Calculated properties

CsRb2LaI6 (space group R3); r²SCAN+rVV10; computed minimum direct band gap 3.75 eV; computed band gap including spin-orbit coupling 3.43 eV
C12H9Cl4NO2 (space group P-1); HSE06; computed minimum direct band gap 3.60 eV; computed band gap including spin-orbit coupling 3.52 eV
Ca3Ti2Si4O14 (space group C2/c); HSE06; computed minimum direct band gap 2.57 eV
Li2SO4 (space group Cmcm); HSE06; computed minimum direct band gap 8.63 eV; computed band gap including spin-orbit coupling 8.31 eV
Zr2ON2 (space group P1); r2SCAN; computed minimum direct band gap 2.16 eV
LiTiCoSi (space group F-43m); HSE06; computed minimum direct band gap 2.42 eV; computed band gap including spin-orbit coupling 1.96 eV
MnCrSb2O8 (space group Cmmm); r²SCAN+U; computed minimum direct band gap 1.35 eV; computed band gap including spin-orbit coupling 1.33 eV
TlTiWO5F (space group Ima2); HSE06; computed minimum direct band gap 4.38 eV; computed band gap including spin-orbit coupling 4.23 eV; computed direct band gap with SOC 4.31 eV
Ba(N3)Cl (space group P21/m); HSE06; computed minimum direct band gap 5.55 eV; computed band gap including spin-orbit coupling 5.35 eV
AgBiZrS4 (space group Imma); HSE06; computed minimum direct band gap 1.49 eV; computed band gap including spin-orbit coupling 1.32 eV; computed direct band gap with SOC 1.44 eV
NbIBrCl2 (space group Immm); HSE06; computed minimum direct band gap 2.00 eV; computed band gap including spin-orbit coupling 1.95 eV; computed direct band gap with SOC 1.98 eV
Eu2InSbO7 (space group Imma); r2SCAN; computed minimum direct band gap 0.28 eV; computed band gap including spin-orbit coupling 0.28 eV
KHgCo2Cl8 (space group P-1); HSE06; computed minimum direct band gap 0.34 eV; computed band gap including spin-orbit coupling 0.25 eV
C17H11CoN3O4 (space group Pc); HSE06; computed minimum direct band gap 3.32 eV
FeSn(PO4)2 (space group P21/m); r²SCAN+U; computed minimum direct band gap 1.69 eV; computed band gap including spin-orbit coupling 1.70 eV
CsNaOsCl6 (space group C2); HSE06; computed minimum direct band gap 1.68 eV